First-principles data

Q: What does ωB97M-V//r2SCAN+rVV10 give for the reaction O-H* + Hf(NMe2)4 → O-Hf(NMe2)3* + HNMe2 (Hf(NMe2)4 = tetrakis(dimethylamido)hafnium) at a full inhibitor layer of isopropanol (bound by iPrOH + OH* → C3H7O* + H2O; 5.0 per nm²), less one molecule per cell, on a-HfO<sub>2</sub> (6.7 OH/nm²) (simulation cell cross-section 1.19 nm²) (remark: not checked against measurements; one patch of a glass that a learned potential made)?
A: The ΔE<sub>TS</sub> (vs. separated reactants) is 1.56 eV, the activation barrier from the adsorbed state is 2.36 eV, the transition-state destabilization by the inhibitor (positive if raised), inhibited minus uninhibited surface at their respective best sites is 3.69 eV, the E(adsorbed products) − E(separated reactants) is 0.71 eV and the ΔE<sub>rxn</sub> (separated reactants → separated products) is 0.75 eV.

Q: What does optB88-vdW//r2SCAN+rVV10 give for bis(cyclopentadienyl)nickel adsorbed on a full inhibitor layer of aniline (bound by aniline → C6H6N* + ½ H2; 4.5 per nm²) on bare (100) face of TiN (simulation cell cross-section 1.78 nm²) (remark: not checked against measurements; its electronic state is in doubt)?
A: The molecular adsorption energy (negative if bound) is -0.61 eV.

Task: estimate the r2SCAN+rVV10 result for the reaction Ru(PhEt)(Et-chd) → RuC16H22(H)* (in which its Ru-C bond parts, with what it took from the surface in brackets; Ru(PhEt)(Et-chd) = (1-ethyl-1,4-cyclohexadiene)(ethylbenzene)ruthenium) on α-cristobalite SiO2(101) with 4.9 Si-H per nm² (1.63 nm² cell) (remark: not checked against measurements).
Answer: E(adsorbed products) − E(separated reactants) -0.50 eV

Q: What does transition-state theory on r2SCAN+rVV10 give for the reaction HfCl4 → HfCl3* + Cl* at a full inhibitor layer of (3-aminopropyl)triethoxysilane (bound by APTES → SiC7H18NO2* + C2H5O*; 1.3 per nm²), less one molecule per cell, on bare W(110) surface (1.48 nm² supercell, gas pressure 10 Pa) (remark: not checked against measurements; with estimated vibrations)?
A: The activation energy of the reaction from the adsorbed state, from the local Arrhenius slope at 250 °C is 0.21 eV, the base-10 logarithm of the Arrhenius A factor for reaction from the adsorbed precursor state in s⁻¹ at 250 °C is 13.1, the log10 of the rate constant from the adsorbed state in s⁻¹ at 250 °C is 11.1, the log10 k<sub>r</sub> (reverse reaction, k<sub>r</sub> in s⁻¹) at 250 °C is 11.7 and the log10 of forward reaction events per site per second at 250 °C, disregarding the reverse reaction is 4.1.